r2SCAN+rVV10 run on a-SiO2 with a surface fluorine concentration of 4.1 at./nm², etch step (*O)SiF3 + CHF3(g) → *OCHF2 + SiF4(g) (CHF3 breaking the last Si-O back bond; once the site has reacted with 2 HF), Si site with initial Si-F bond lengths of 1.56, 1.57 and 1.57 Å and Si-O of 1.60 Å, cleavage of the 1.60 Å bond, 1.45 nm² surface cell (remark: not checked against measurements; one patch of a glass that a learned potential made; one site of one small amorphous model; the surface is metastable, as it has a lower form) finished: energy of adsorption before reaction (negative = favourable) = -0.34 eV, E_rxn (non-interacting products minus non-interacting reactants) = 0.05 eV, E(separated products) − E(separated reactants) at the best site found = -0.13 eV, energy of the adsorbed products relative to the separated reactants = -0.30 eV